Simulation summary

[DFT (PBEsol)] bare monoclinic HfO2(-111), band of the rock of CH3 bonded to Si (the 3rd highest in wavenumber of 3 such; one mode per cell) at the reacting site after the step SiMe3(NMe2) → SiMe3* + NMe2*, 1.3 nm² cell (remark: not checked against measurements; the product may have lower forms): infrared intensity (per cell, field normal to the surface) = 0.2 km/mol